DFT results

When Nb₃₅MnN₁₈ (space group #8) is calculated with DFT (r2SCAN), the magnetic moment per atom is 0.00 μB per atom.
When In₅TaCs₄P₈ (space group #23) is calculated with r²SCAN+rVV10, the atomic volume is 30.1 Å³ per atom.